Calculated properties

Crystal & Symmetry & System & expt. & Theory & Remark & Result \\
\hline
hexagonal yttrium zirconium boride YZrB₄ & P6/mmm & - & - & GGA-PBEsol & - & lowest ω_opt(Γ) (< 0 if imaginary) 196.6 cm⁻¹; basal-plane resistivity due to electron-phonon scattering at 300 K 7.550 μΩ-cm; dimensionless electron–phonon coupling λel-ph 0.259; electronic mean free path at T = 300 K 16.33 nm \\
monoclinic Be₂Zn₂TeSe₃ & Pm & -2% biaxial strain in the (100) plane & - & PET-MAD-S 1.6 (machine-learned potential) & - & cell volume per atom 21 Å^3/atom \\
orthorhombic In₃GaP₂As₂ & Amm2 & +3.38% shear strain between [100] and [010] & - & HSE & - & lowest ω_opt(Γ) (< 0 if imaginary) 48.87 cm⁻¹ \\
Rb2SeBr4 & I4/mmm & +1% biaxial strain in the (110) plane & - & r²SCAN & - & static k value 7 \\
CdI2-type hafnium disulfide & - & - & - & rVV10 & - & theoretical Eg^dir 1.844 eV \\
orthorhombic intermetallic Mg₅Au₃ & Cmmm & - & - & HSE & - & density of states within about 0.2 eV of the Fermi energy 0.271 states/eV per atom \\
monoclinic lutetium indium fluoride LuInF₄ & C2/c & - & - & r2SCAN+SOC & - & theoretical Eg^dir 2.958 eV \\
Ba3Bi2Se6 & R-3m & - & - & rVV10 & - & elastic constant C13 29.80 GPa; elastic constant C33 53.91 GPa; elastic constant C44 29.46 GPa; νH 0.277 \\
monoclinic Cd₂ZnSeSTe & C2 & - & - & B1WC & doubtful: it includes the strain energy of another functional's geometry & enthalpy of mixing ΔH_mix from the Imm2 end members Cd₂ZnS₂Te and Cd₂ZnSe₂Te 0.134 meV/atom \\
tetragonal calcium titanium vanadium oxide CaTiV₂O₈ & I4̄m2 & on the lattice of CaZrV2O8 & - & HSE & - & theoretical Eg^dir 2.944 eV \\
calcium carbide-III & C2/m & - & - & GW (G₀W₀@r2SCAN) & - & theoretical Eg^dir 4.871 eV \\
antiperovskite Co₃CuN & - & - & - & SOGGA11 & - & density of states within about 0.2 eV of the Fermi energy 1.368 states/eV per atom; electron spin polarization in an energy window around EF -67.44 %; isotropic shear modulus μ (Hill approximation) 99.38 GPa; Hill-averaged Young's modulus 256.6 GPa; elastic constant C11 375.1 GPa; elastic constant C12 119.4 GPa \\
ZrS3 & P21/m & - & smallest direct gap 2.57 eV (ZrSe3 type, single crystal, E perpendicular to b, optical absorption) & rev-vdW-DF2 & - & theoretical Eg^dir 1.188 eV \\
monoclinic cadmium metastannate (CdSnO₃) & C2/m & - & - & rVV10 & - & me* 0.17 m_e \\
rhombohedral H₄SnNCl₃ & R3 & - & - & r2SCAN+rVV10 & - & cell volume per atom 19 Å^3/atom \\
orthorhombic intermetallic V₃Mo & Cmcm & - & - & TPSS & - & density of states within about 0.2 eV of the Fermi energy 1.349 states/eV per atom \\